We ran r2SCAN on Ba5W2N7 (space group P-1) and found that its shear modulus is 26 GPa and its modulus of elasticity is 68 GPa.
We ran r2SCAN on Nb3Mo3Ge2 (space group R32) and found that its shear modulus is 116 GPa and its modulus of elasticity is 297 GPa.
We ran r2SCAN on RuRh2 (space group I4/mmm) and found that its shear modulus is 185 GPa and its modulus of elasticity is 459 GPa.
We ran r2SCAN on anti-bixbyite Ca3N2 and found that its shear modulus is 36 GPa and its modulus of elasticity is 93 GPa.
When Cd4Te3S (space group R3m) is calculated with r2SCAN, the shear modulus is 14 GPa and the modulus of elasticity is 39 GPa.
When AuPb3 (space group Pm-3m) is calculated with r2SCAN, the shear modulus is 8 GPa and the modulus of elasticity is 23 GPa.
We ran r2SCAN on NaGd4S5 (space group Immm) and found that its shear modulus is 48 GPa and its modulus of elasticity is 120 GPa.
When SrPd2Ga2 (space group P4/nmm) is calculated with r2SCAN, the shear modulus is 21 GPa and the modulus of elasticity is 58 GPa.
We ran r2SCAN on mullite-type YMn2O5 and found that its shear modulus is 92 GPa and its modulus of elasticity is 236 GPa.
We ran r2SCAN on Ta2Cu (space group I4/mcm) and found that its shear modulus is 99 GPa and its modulus of elasticity is 258 GPa.
When Ag2CdSnSe3S (space group Pc) is calculated with r2SCAN+rVV10, the shear modulus is 12 GPa and the modulus of elasticity is 33 GPa.
When K2PdBi2 (space group Cmcm) is calculated with r2SCAN+rVV10, the shear modulus is 11 GPa and the modulus of elasticity is 27 GPa.
When HfMoAl (space group Cmcm) is calculated with r2SCAN, the shear modulus is 67 GPa and the modulus of elasticity is 176 GPa.
We ran r2SCAN on Co2GaAl (space group P4/mmm) and found that its shear modulus is 107 GPa and its modulus of elasticity is 270 GPa.
When CaVO2 (space group I41/amd) is calculated with r2SCAN+U, the shear modulus is 91 GPa and the modulus of elasticity is 227 GPa.
We ran r2SCAN+rVV10 on MgZrO3 (space group R-3) and found that its shear modulus is 78 GPa and its modulus of elasticity is 201 GPa.